Simulation summary

In experiments on GdN (Fm-3m), the saturation moment per atom is 3.3 μB (0 K). Within PBEsol, cubic gadolinium nitride (space group Fm-3m, no. 225) is found to have a total magnetic moment per atom of 3.50 Bohr magnetons per atom. orthorhombic Nb2VSnO8 (space group Imm2, no. 44) was studied in LDA, where its total magnetic moment per atom equals 0.19 Bohr magnetons per atom. Within optB86b-vdW, orthorhombic TiCo3Al2 (space group Pmma, no. 51) is found to have a total magnetic moment per atom of 0.14 Bohr magnetons per atom. Experiment gives V4GaS8 (F-43m) a saturation moment per atom of 0.062 μB. V4GaS8 (space group F-43m) was studied in PBEsol, where its total magnetic moment per atom equals 0.33 Bohr magnetons per atom. A (110) film of Ta (about 14 Å thick, with Ti for the outermost Ta) was studied in LDA, where its total magnetic moment per atom equals 0.00 Bohr magnetons per atom. Within PBE, orthorhombic FeCoB (space group Ima2, no. 46) is found to have a total magnetic moment per atom of 1.03 Bohr magnetons per atom. The (110) surface of Heusler VMn2Al (space group Fm-3m) (10.1 Å film) was studied in PBEsol (remark: doubtful), where its total magnetic moment per atom equals 0.65 Bohr magnetons per atom. Within PBE, the (11-20) surface of NiFe (space group P-6m2) (4.9 Å film) is found to have a total magnetic moment per atom of 1.78 Bohr magnetons per atom. Within PBE, the hexagonal Sc2V(11-20) surface (space group P-6m2, no. 187) (9.4-Å-thick slab) is found to have a total magnetic moment per atom of 0.57 Bohr magnetons per atom. The (100) surface of VNbO4 (space group I-4m2) (3.9 Å film) was studied in PBEsol, where its total magnetic moment per atom equals 0.28 Bohr magnetons per atom. Within PBEsol, the L10 CoNi(110) surface (6.9-Å-thick slab) is found to have a total magnetic moment per atom of 1.26 Bohr magnetons per atom. Within r2SCAN+rVV10, a sheet of VCrP2Se8 (space group C2) (2 layers) is found to have a total magnetic moment per atom of 0.42 Bohr magnetons per atom. Within r2SCAN, the ramsdellite manganese dioxide(100) surface (13.6-Å-thick slab) (remark: not the ground state) is found to have a total magnetic moment per atom of 1.00 Bohr magnetons per atom. Within PBE, orthorhombic Zr2Ti2VN5 (space group Imm2, no. 44) is found to have a total magnetic moment per atom of 0.11 Bohr magnetons per atom. A sheet of Fe2AsI (space group P4mm) (2 layers) was studied in rev-vdW-DF2, where its total magnetic moment per atom equals 1.18 Bohr magnetons per atom. Within revPBE, the orthorhombic MnCoPdNi(110) surface (space group Pmm2, no. 25) (6.4-Å-thick slab) is found to have a total magnetic moment per atom of 1.66 Bohr magnetons per atom.